Calculated properties

Zn3STe2 (P3m1) by DFT (PBEsol) -> E_form -0.47 eV per atom
Mg2Ni (Fm-3m) by vdW-DF-C09 (remark: doubtful: it includes the strain energy of another functional's geometry) -> E_form 0.18 eV per atom; vs measured: Mg2Ni (hexagonal, P6222): formation enthalpy -12.4 kcal/mol (298 K)